As on N's site at the coherent twin boundary on (111) in BN (space group F-43m) (a rotation twin, charge 0) was studied in r2SCAN (remark: not checked against measurements), where its E_seg at the site nearest the fault plane, negative for binding equals -0.173 eV and its Δγ per 1% of sites (dilute random solution estimate) equals -1.3 mJ/m².

PtCd (space group P4/mmm) was studied in r2SCAN (remark: not checked against measurements), where its electron-phonon interaction constant lambda equals 0.163, its transport electron-phonon coupling constant λ_tr along a equals 0.182, its transport electron-phonon coupling strength λ_tr for current along c equals 0.161 and its ω_log equals 9.56 meV.

the gas-phase reaction GaCl2(Me-amd) → GaCl2 + Me-amd (Me-amd: N,N'-dimethylacetamidinato) was studied in ωB97M-V//PBE0-D3(BJ) (remark: not checked against measurements; unsure, as CCSD(T) disagrees), where its bond dissociation enthalpy at 298 K equals 397.0 kJ/mol, its reaction free energy at 298 K and 1 bar equals 345 kJ/mol, its reaction free energy at 500 K and 1 bar equals 306 kJ/mol and its reaction free energy at 700 K and 1 bar equals 268 kJ/mol.

the first intermediate in the aqueous oxidation of the Ge-Ge bond of GeF3-GeH3 (a cluster model of germanium) by HO2⁻ (3 further explicit waters, etchant at 1 mol/L, multistep oxidation; at this point: adduct) was studied in ωB97M-V/SMD//B3LYP-D4, where its Ge–Ge(leaving group) Wiberg bond index equals 0.90, its q_IAO(central Ge) equals 1.44 e, its IAO charge on the leaving Ge equals 0.25 e and its Ge-O WBO (newly formed bond) equals 0.67.

Within r2SCAN+rVV10, the etch step (*N)2SnF2 + HCl(g) → (*N)SnClF2 + *NH (HCl breaking the Sn-N back bond; once the site has reacted with 1 HF; Sn in place of the reacting Si atom; the site also has a dative bond to *NH2) on β-Si₃N₄(0001) with a mixed termination of 6.0 NH₂ nm⁻² and 6.0 NH nm⁻² (1.50 nm² supercell) (remark: this method missed its lab check on barriers; a higher saddle may lie on the way) is found to have an E_TS (relative to separated reactants) of 1.89 eV and an energy barrier for the reverse reaction, starting from an intermediate of 2.45 eV.

HP-LaPtSn (r2SCAN lattice parameters and atomic positions) was studied in HSE06 + Boltzmann transport with a constant mean free path (remark: the same calculation in r2SCAN missed its lab check; the mean Hall coefficient's sign depends on the scattering that is assumed; so anisotropic that a polycrystal's value can lie far from the mean), where its ordinary Hall coefficient for B ∥ a and ω_cτ ≪ 1 at 295 K (R_H < 0 for electrons) equals -2.46 ×10⁻¹⁰ m³/C, its low-field ordinary Hall coeff. (295 K, B ∥ c, n-type negative) equals -5.86 ×10⁻¹⁰ m³/C and its 295 K ordinary Hall coeff. (low field, avg. over directions, − for electrons, + for holes) equals -3.59 ×10⁻¹⁰ m³/C.

Within HISS, near-interfacial V_O in model 2 of an amorphous SiO₂/InGaZnO₄ bilayer, both layers amorphous (a-InGaZnO₄ side, 0.5 Å from interface 2, local coordination 2 In + 1 Si) (remark: one site in one model; one charge is only metastable; the defect moves or rebonds away from this site; not converged with the cell's size; a lower structure may be missing; the same calculation in HSE06 missed its lab check) is found to have a trap energy E_T − E_V for the +2/+1 transition, with respect to the a-InGaZnO₄ valence band of 5.05 eV.

Within r2SCAN+rVV10, the etch step (*Br)2(*O)2HfBr2 → the surface without it + HfBr4(g) (HfBr4 leaving; once the site has reacted with 4 HBr) on adsorbate-free amorphous HfO₂ (surface unit cell of 1.19 nm²) (remark: not checked against measurements; one patch of a glass that a learned potential made; other bonds change too) is found to have an overall reaction energy to the desorbed products of 2.34 eV and an energy change on desorption of the gaseous product of 1.98 eV.

the reaction cyclo[C(C(C)(CH3))CHCHC(C)CHCH]* → cyclo[C(C(C)(CH3))CHCC(C)CHCH]* + H* on Ru(10-11) was studied in rev-vdW-DF2 (remark: this method missed its lab check), where its activation energy (E_a) relative to the adsorbed reactant state equals 0.73 eV.

The reaction Mo(NtBu)2(NMe2)2 → Mo(NtBu)2(NMe2)* + NMe2* (Mo(NtBu)2(NMe2)2 = bis(tert-butylimido)bis(dimethylamido)molybdenum) at a full inhibitor layer of butanal (bound by butanal → C4H7O* + ½ H2; 5.6 per nm²), less one molecule per cell, on clean (100) surface of TiN (in-plane cell area 1.78 nm², pressure of the gas 10 Pa) was studied in transition-state theory on r2SCAN+rVV10 (remark: not checked against measurements; a product has no bond to the surface, and might desorb; an unconfirmed saddle; the product can fall back, so it assumes a further step that takes 1 s; with estimated vibrations), where its common logarithm of the net per-site reaction rate in s⁻¹ at 150 °C, competition from other reactions ignored equals -23.2, its common logarithm of the net per-site reaction rate in s⁻¹ at 250 °C, competition from other reactions ignored equals -20.9 and its common logarithm of the net per-site reaction rate in s⁻¹ at 350 °C, competition from other reactions ignored equals -20.5.

gaseous EtNH2 (name: ethylamine) was studied in PBE0-D3(BJ)//ωB97X-D3(BJ), where its vertical ionization energy equals 9.32 eV and its adiabatic ionization energy equals 8.58 eV.

The reaction [C2H3O2]* + Mo(C6H6)2 → [C2H3O2]Mo(C6H6)* + C6H6 at a full inhibitor layer of acetic acid (bound by AcOH → C2H3O2* + ½ H2; 7.4 per nm²), less one molecule per cell, on W(110) (clean surface) (in-plane cell area 1.48 nm², pressure of the gas 10 Pa) was studied in transition-state theory on optB88-vdW//r2SCAN+rVV10 (remark: not checked against measurements; a lower path may exist; a structure isn't fully relaxed; from a constrained structure, not a true saddle; the top may be a constrained point on the way into the layer; the true top may be higher; with estimated vibrations), where its common logarithm of the net per-site reaction rate in s⁻¹ at 150 °C, competition from other reactions ignored equals -29.7, its common logarithm of the net per-site reaction rate in s⁻¹ at 250 °C, competition from other reactions ignored equals -24.2 and its common logarithm of the net per-site reaction rate in s⁻¹ at 350 °C, competition from other reactions ignored equals -20.3.

the gas-phase DEA pathway from Sn(GeH₃)Cl₃ to the fragment anion GeH₃⁻ and its neutral counterpart SnCl₃ was studied in ωB97M-V//ωB97X-D3(BJ) (remark: not checked against measurements), where its 0 K thermochemical limit for the reaction equals 0.99 eV.

Within TASK, defect complex V_O + 2 H near the heterointerface of an amorphous Al₂O₃ film on amorphous InGa₃Zn₂O₈ (a-Al₂O₃ side of interface 1, d = 0.7 Å) (remark: one site in one model; a metastable level in HSE06; the passivant doesn't stay bonded at the defect; includes a wider rearrangement of the stack; an unsure charge correction; the same calculation in HSE06 missed its lab check) is found to have a trap energy E_T − E_V for the +4/+2 transition, with respect to the a-InGa₃Zn₂O₈ valence band of 1.83 eV.

the reaction WO₂Cl₂* + SiI₃* → WO₂Cl* + SiClI₃* on the Si-terminated tetragonal WSi₂(112) surface was studied in harmonic transition-state theory on r2SCAN+rVV10//rev-vdW-DF2 (remark: the same calculation in rev-vdW-DF2 missed its lab check on barriers; only an estimate, as no saddle converged; further bonds break past the saddle), where its log10 of the site-normalized forward rate constant in s⁻¹ at unit coverages, 200 °C equals -1.6, its log10 of the site-normalized forward rate constant in s⁻¹ at unit coverages, 300 °C equals 0.8 and its log10 of the site-normalized forward rate constant in s⁻¹ at unit coverages, 400 °C equals 2.6.

Within rev-vdW-DF2//r2SCAN+rVV10, SiHCl₃ adsorbed on hydroxylated wurtzite ZnO(101̄0), with 3.0 terminal OH, 3.0 bridging OH and 3.0 H₂O per nm² (coverage 0.75 per nm², reacted: split into SiOH2Cl2 (with OH from the surface, unbound) and Cl (on Zn), 1 Si-Cl bond opened) (remark: not checked against measurements; other products may be lower) is found to have an adsorption energy with surface reaction, referenced to the gas-phase molecule (exothermic negative) of -1.43 eV.